rhombohedral CoPdSi₄ (R-3m, no. 166) by HSE06 → average DOS within approximately ±0.4 eV of the Fermi level 0.151 states/eV per atom
monoclinic Sc₄Al₃N₇ (Cm, no. 8), V(Sc)⁰ defect (site 2 of 4), calculated in a cell of 42 atoms by r2SCAN (remark: doubtful: the moment doesn't fit the electron count, so bands are partly filled on this k-mesh) → total spin magnetic moment of the cell 1.305 μ_B, highest spin magnetic moment among all atomic sites 0.463 μ_B
LaY2Ga6 (R-3m) by SevenNet-0 (machine-learned potential) → S-wave velocity of the polycrystalline material 1.789 km/s, θD from the mean sound velocity 214.0 K
LiAg3Cl4 (I-42m), (100) surface, 14.5 Å film by HLE16 → ionization potential 9.1 eV
tetragonal titanium orthosilicate (TiSiO₄) (P-42₁m, no. 113), (100) slab, 8.7 Å thick film by r2SCAN+D3(BJ)-ATM → ionization potential 8.0 eV
orthorhombic MgHg₂S₃ (Cmc2₁, no. 36), (100) slab, 6.1 Å thick film by PBEsol → ionization potential 6.1 eV
Ba2SrSn2Sb4 (C2/m), (010) surface, 5.3 Å film by r2SCAN+rVV10 → E_vac − E_CBM 3.1 eV
rhombohedral LN (R3c, no. 161), Si(Li) defect, 25% Si doping by HSE06 → calculated largest energy gap near the Fermi level 3.337 eV, calculated energy separation between the highest filled and lowest empty states 0.894 eV, total spin magnetic moment of the cell 3 μ_B, highest spin magnetic moment among all atomic sites 1.099 μ_B [measured: undoped LiNbO3 (R3c): optical gap = 3.78 eV (single crystal, indirect, non-reduced crystal, optical absorption)]
MgLaCu (P-62m), (10-10) surface, 13.2 Å film by HSE06 → calculated VBM–CBM gap 0.0 eV
orthorhombic Ce₃UB₃C₅ (Pmm2, no. 25) by MS-B86bl → average DOS within approximately ±0.4 eV of the Fermi level 0.810 states/eV per atom
rhombohedral Ta₂RuNiSi₂ (R3m, no. 160) by HSE06 → me* 0.58 mₑ
rhombohedral NaLa₂TaO₆ (R3, no. 146), V(La)⁰ defect (site 2 of 2), calculated in a cell of 30 atoms by vdW-DF-cx → total spin magnetic moment of the cell 0.964 μ_B, highest spin magnetic moment among all atomic sites 0.302 μ_B
t-hafnia, Er(Hf) defect, site fraction 1/8 by PBEsol → total spin magnetic moment of the cell 4 μ_B, highest spin magnetic moment among all atomic sites 3.057 μ_B
Ga8Al4As2BiSb9 (Cm), far pair by PET-OMat-S (machine-learned potential) → pair interaction energy E_int (negative values indicate attraction) -0.106 eV
tetragonal uranium nitride chloride (UNCl) (P4/nmm, no. 129), (100) slab, 3.8 Å thick film by HSE06 (remark: doubtful) → E_vac − E_CBM 2.9 eV
tetragonal VSiSb (P4/nmm, no. 129), (100) slab, 5.3 Å thick film by LDA (remark: doubtful) → average DOS within approximately ±0.2 eV of the Fermi level 0.741 states/eV per atom